Calculations on the Sc_Si–Sc_Si complex in 4H-SiC [P6₃mc] (4H polytype, charge -1, spin 1/2, on the quasi-cubic site of Si and the quasi-cubic site of Si, about C1 symmetry, nucleus: C with 2 Si at 1.81 to 1.82 Å and 2 Sc at 2.09 to 2.12 Å, with the most spin) with hybrid DFT (HSE06) yield an isotropic ¹³C hyperfine coupling a of 40.1 MHz, an axial ¹³C hyperfine coupling b (A∥ = a + 2b) of 54.1 MHz, a net spin on the atom (in its Voronoi cell) of 0.588 electrons, a net s spin on the atom (in its PAW sphere) of 0.016 electrons and a net p spin on the atom (in its PAW sphere) of 0.309 electrons.
Calculations on Zr_C in diamond (C) (charge +1, spin 1/2, about Cs symmetry, nucleus: C with 4 C at 1.48 to 1.57 Å, 3.28 Å from the atom with the most spin, mean of 2 alike) with DD-PBE0 on HSE06 geometries yield an isotropic ¹³C hyperfine coupling a of 11.6 MHz, an axial ¹³C hyperfine coupling b (A∥ = a + 2b) of 0.79 MHz and a net spin on the atom (in its Voronoi cell) of 0.006 electrons.